Simulation summary

According to r2SCAN+U, of the electrons alone, at long wavelengths, NiO2 (space group R-3m) has a birefringence δ of 1.601 and a real part of the refractive index of 2.976.
At the the study of adsorption in HSE06+D4 (starting from r2SCAN's structures) level, the (100) surface of Ag2CdSnTe4 (space group I-4) (slab: large) shows a HSE06-D4 adsorption energy of CO of -0.43 eV.
According to r2SCAN+rVV10, HgZn4Se5 (space group I-4) has a volume per atom of 23.6 Å³/atom.
At the r2SCAN+rVV10 level, chalcopyrite MgSnP2 (110) shows a H2O adsorption energy with the functional used in this calculation of -1.43 eV.
At the PET-MAD level, DyPd2P2 (103) (space group I4/mmm) shows an E_ads(CH4, molecular) (MLIP energies and geometries) of -0.34 eV.
At the HSE06 level, brownmillerite Ba2In2O5 shows a formation enthalpy of -2.11 eV atom⁻¹.
At the r2SCAN level, SnGeTe3 (space group P-31m) shows a shear elastic modulus of 9 GPa and a tensile modulus of 23 GPa.
According to r2SCAN, Nb5Si3B (space group P63/mcm) has a shear elastic modulus of 136 GPa and a tensile modulus of 336 GPa.
According to r2SCAN, Ba8Pd8Zn8H (space group Cm) (no spin) has a ρ of 6.68 g cm⁻³, an atomization energy per atom of 3.04 eV atom⁻¹ and a total DOS at the Fermi energy of 0.441 per eV per atom.
According to the study of a defect (r2SCAN, against HSE06's band edges), a molybdenum substitutional on zinc in Zn3BeSe4 (space group P-43m) has a formation energy of the defect with the Fermi level at mid-gap, under growth conditions that favour it of 2.75 eV.
According to HSE06, Mg3TiO2(BO3)2 (space group Pmc21) has a computed bandgap of 4.14 eV.
According to r2SCAN, Sc6Se2S (110) (space group P21/c) has a surface energy γ of 1.07 J/m2.